Computed values

RuNiBa2O6 (space group No. 166) was studied in r²SCAN+U, where its rms displacement of Ba along c at 298 K equals 0.095 Å, its root mean square atomic displacement (Ba, ⊥ c, 298 K) equals 0.085 Å, its rms displacement of Ni along c at 298 K equals 0.066 Å, its root mean square atomic displacement (Ni, ⊥ c, 298 K) equals 0.071 Å, its rms displacement of Ru along c at 298 K equals 0.061 Å and its root mean square atomic displacement (Ru, ⊥ c, 298 K) equals 0.064 Å.